Computed values

Formula, Case, Method, Remark, Average high-frequency dielectric constant ε∞
tetragonal (P42/nmc) ZrO2 with Sc on 6.25% of the cation sites and Cl on 3.12% of the anion sites, "stress-free, one quasi-random Zr30Sc2O62Cl2 cell", r2SCAN+rVV10, "not checked against measurements; the tetragonal cell is distorted, and is tetragonal only on average", 5.07
"Eu-doped m-Hf₀.₅Zr₀.₅O₂ (P21/c), 12.5 cat% Eu, with 3.12% compensating O vacancies", "stress-free, one quasi-random Hf14Zr14Eu4O62 cell", PBEsol, not checked against measurements, 5.00
"(Mg, W) co-doped monoclinic HfO₂ (P21/c) with 3.12% Mg and 3.12% W on the cation sites", "stress-free, one quasi-random Hf30MgWO64 cell", PBEsol, not checked against measurements, 5.01
monoclinic (P21/c) HfO2 with Sr on 6.25% of the cation sites and W on 6.25% of the cation sites, "stress-free, one quasi-random Hf28Sr2W2O64 cell", PBEsol, not checked against measurements, 5.09
t-phase ZrO₂ (space group P42/nmc) with 6.25 cation% Sr and 12.5 cation% Ta, "stress-free, one quasi-random Zr26Ta4Sr2O64 cell", r2SCAN, "not checked against measurements; the tetragonal cell is distorted, and is tetragonal only on average", 4.93
"La/F co-substituted tetragonal HfO₂ of space group P42/nmc, with La on 12.5% of cation sites and F on 6.25% of anion sites", "stress-free, one quasi-random Hf28La4O60F4 cell", LDA, "not checked against measurements; the tetragonal cell is distorted, and is tetragonal only on average", 5.01
"Na-doped m-HfO₂ (P21/c), 6.25 cat% Na, with 4.69% compensating O vacancies", "stress-free, one quasi-random Hf30Na2O61 cell", HSE06, not checked against measurements, 4.09
Pca2₁ HfO₂ with Si on 6.25% and Sn on 6.25% of the cation sites, "stress-free, one quasi-random Hf28Si2Sn2O64 cell", r2SCAN, not checked against measurements; the polar phase is strongly distorted, 4.54
t-phase HfO₂ (space group P42/nmc) with 6.25 cation% Ba and 12.5 cation% Ta, "stress-free, one quasi-random Hf26Ta4Ba2O64 cell", PBEsol, "not checked against measurements; the tetragonal cell is distorted, and is tetragonal only on average", 5.23
polar orthorhombic (Pca21) Hf₀.₅Zr₀.₅O₂ with Ag on 6.25% of the cation sites and compensating vacancies on 4.69% of the O sites, "stress-free, one quasi-random Hf15Zr15Ag2O61 cell", r2SCAN+rVV10, not checked against measurements, 4.88
anion-site Se-doped P21/c monoclinic Hf₀.₅Zr₀.₅O₂ at 1.56% of anion sites, "stress-free, one quasi-random Hf16Zr16O63Se cell", r2SCAN, not checked against measurements, 4.86
tetragonal (P42/nmc) HfO2 with Ba on 6.25% of the cation sites and Nb on 12.5% of the cation sites, "stress-free, one quasi-random Hf26Nb4Ba2O64 cell", r2SCAN, "not checked against measurements; the tetragonal cell is distorted, and is tetragonal only on average; the cell is held, and may deform if free", 4.67
"(Y, P) co-doped monoclinic Hf₀.₅Zr₀.₅O₂ (P21/c) with 3.12% Y and 3.12% P on the cation sites", "stress-free, one quasi-random Hf15Zr15YPO64 cell", r2SCAN, not checked against measurements, 4.60
"P42/nmc tetragonal Hf₀.₇₅Zr₀.₂₅O₂, Gd on 6.25% of cation sites, compensating O vacancies on 1.56% of O sites", "stress-free, one quasi-random Hf23Zr7Gd2O63 cell", HSE06, not checked against measurements, 4.48
"(Al, P) co-doped monoclinic HfO₂ (P21/c) with 9.38% Al and 9.38% P on the cation sites", "stress-free, one quasi-random Hf26Al3P3O64 cell", r2SCAN+rVV10, not checked against measurements, 4.26
t-phase Hf₀.₅Zr₀.₅O₂ (space group P42/nmc) with 6.25 cation% Mg and 12.5 cation% Nb, "stress-free, one quasi-random Hf13Zr13Nb4Mg2O64 cell", r2SCAN+rVV10, "not checked against measurements; the tetragonal cell is distorted, and is tetragonal only on average", 5.01
"N,Cl-codoped monoclinic ZrO₂ (P21/c) with N on 3.12% and Cl on 3.12% of anion sites", "stress-free, Zr32O60N2Cl2 cell", PBEsol, not checked against measurements, 5.48
"Y/Cl co-substituted tetragonal Hf₀.₅Zr₀.₅O₂ of space group P42/nmc, with Y on 6.25% of cation sites and Cl on 3.12% of anion sites", "stress-free, one quasi-random Hf15Zr15Y2O62Cl2 cell", HSE06, "not checked against measurements; the tetragonal cell is distorted, and is tetragonal only on average", 4.53
"P42/nmc tetragonal HfO₂, Tb on 18.8% of cation sites, compensating O vacancies on 4.69% of O sites", "stress-free, one quasi-random Hf26Tb6O61 cell", HSE06, "not checked against measurements; the tetragonal cell is distorted, and is tetragonal only on average; nearer to cubic than to tetragonal", 4.32
"P42/nmc tetragonal ZrO₂, Ho on 12.5% of cation sites, compensating O vacancies on 3.12% of O sites", "stress-free, one quasi-random Zr28Ho4O62 cell", PBEsol, not checked against measurements, 5.42
"P42/nmc tetragonal ZrO₂, Al on 12.5% of cation sites, compensating O vacancies on 3.12% of O sites", "clamped to the polar phase's (111) plane at -2% biaxial strain, in its own lowest orientation, one quasi-random Zr28Al4O62 cell", r2SCAN+rVV10, "not checked against measurements; the tetragonal cell is distorted, and is tetragonal only on average", 4.82
"monoclinic (P21/c) HfO2 with Y on 6.25% of the cation sites, Ce on 3.12% of the cation sites and compensating vacancies on 1.56% of the O sites", "stress-free, one quasi-random Hf29Y2CeO63 cell", r2SCAN, not checked against measurements, 4.57
"Pr-doped m-HfO₂ (P21/c), 18.8 cat% Pr, with 4.69% compensating O vacancies", "stress-free, one quasi-random Hf26Pr6O61 cell", r2SCAN+rVV10, not checked against measurements, 4.47
"La-doped ferroelectric HfO₂ (Pca21, 6.25% cation substitution, 1.56% of O sites vacant for charge compensation) with dopants filling adjacent (001) cation planes one after another", "stress-free, Hf30La2O63 cell", r2SCAN, not checked against measurements, 4.70
polar orthorhombic (Pca21) HfO2 with Y on 3.12% of the cation sites and V on 3.12% of the cation sites, "stress-free, one quasi-random Hf30YVO64 cell", LDA, not checked against measurements, 5.32
polar orthorhombic (Pca21) HfO2 with Al on 3.12% of the cation sites and P on 3.12% of the cation sites, "stress-free, one quasi-random Hf30AlPO64 cell", r2SCAN, not checked against measurements; a more distorted form of the stress-free polar phase is lower, 4.60
polar orthorhombic (Pca21) ZrO₂ with Pr on 12.5% of the cation sites and compensating vacancies on 3.12% of the O sites, "stress-free, one quasi-random Zr28Pr4O62 cell", PBEsol, not checked against measurements; the polar phase is strongly distorted, 5.37
monoclinic (P21/c) ZrO₂ with La on 6.25% and Sc on 6.25% of cation sites and compensating vacancies on 3.12% of O sites, "stress-free, one quasi-random Zr28La2Sc2O62 cell", LDA, not checked against measurements, 5.19
Pca2₁ HfO₂ with Mg on 3.12% and Ta on 6.25% of the cation sites, "stress-free, one quasi-random Hf29Ta2MgO64 cell", PBEsol, not checked against measurements, 5.17
"P42/nmc tetragonal Hf₀.₂₅Zr₀.₇₅O₂, Y on 6.25% of cation sites, compensating O vacancies on 1.56% of O sites", "stress-free, one quasi-random Zr23Hf7Y2O63 cell", PBEsol, not checked against measurements, 5.42
P21/c ZrO₂ co-doped with 6.25% Y on the cation sublattice and 3.12% H on the anion sublattice, "stress-free, one quasi-random Zr30Y2O62H2 cell", HSE06, not checked against measurements, 4.47